HSE06 hybrid DFT predicts that a Ga atom (bonded to 3 N at 1.99 to 2.05 Å; 1.8 Å from the defect's centre; 0.6 Å into the GaN from the interface at the Ga face (0001) of GaN) at an O vacancy (charge 0; 1.1 Å into the amorphous Al2O3 from the interface at the Ga face (0001) of GaN) in a stack of Al₂O₃ on (0001) GaN (remark: one small model of the interface; the glass has partly ordered) has a net charge on Ga from ground-state IAO population analysis of 0.56 e.
HSE06 hybrid DFT gives a Ga atom (bonded to 3 N at 1.85 to 1.88 Å; 2.4 Å from the defect's centre; 3.3 Å into the GaN from the interface) at an N vacancy (charge +3; 4.4 Å into the GaN from the interface) in a stack of SiO₂ on (1-100) GaN (remark: one small model of the interface) a net charge on Ga from ground-state IAO population analysis of 0.88 e.